According to LDA, the (100) surface of LaSbTe [P4/nmm] (6.5 Å film) (remark: doubtful) has a DOS near E_F (about ±0.2 eV) of 0.765 states/eV per atom.